Calculated properties

zirconium triselenide (ZrSe₃) (P2₁/m, no. 11) / r²SCAN+D3(BJ) / density of states within about 0.4 eV of the Fermi level: 0.035 states/eV per atom
MgHfB₄ (Pmmm, no. 47), point defect Cd_{Mg}, 1-in-4 replacement / GGA-PBE / density of states within about 0.4 eV of the Fermi level: 0.198 states/eV per atom
Zn₂BiSbN₄ (I4̄m2, no. 119) / PBE+D3(BJ) / density of states within about 0.4 eV of the Fermi level: 0.185 states/eV per atom
W₂NiCuAl₄ (P4/mmm, no. 123), point defect Nb_{W} (next to 8 Al and 4 Cu), dopant: Nb, 12.5% / AM05 / density of states within about 0.4 eV of the Fermi level: 0.772 states/eV per atom
rock salt scandium phosphide / r²SCAN / density of states within about 0.4 eV of the Fermi level: 0.109 states/eV per atom
TaW₂C₃ (P6̄m2, no. 187), neutral point defect V_{C} (next to 6 W), 24 atoms per supercell / revTPSS / density of states within about 0.4 eV of the Fermi level: 0.353 states/eV per atom
Nb₂CN (Pm, no. 6), point defect W_{Nb} (site 5 of 8), 1-in-16 replacement / r²SCAN (remark: doubtful: the cells may differ in a second way, such as a distortion that only some of them made, so their differences needn't come from the stated change) / density of states within about 0.4 eV of the Fermi level: 0.340 states/eV per atom
MoB4 (Immm), C substituting for B, 1 in 20 / r²SCAN / density of states within about 0.4 eV of the Fermi level: 0.110 states/eV per atom